DFT results

1. Y3Pt2Zn9 (No. 12), neutral Zn-site vacancy (V_Zn) (9-fold site), cell size N_atoms = 28: r²SCAN density of states within about 0.4 eV of the Fermi level 0.477 states/eV per atom
2. Ti4N3 (No. 139), C incorporated on the N sublattice (C_N) (site 2 of 2), 16.7% C doping: HSE06 density of states within about 0.4 eV of the Fermi level 0.427 states/eV per atom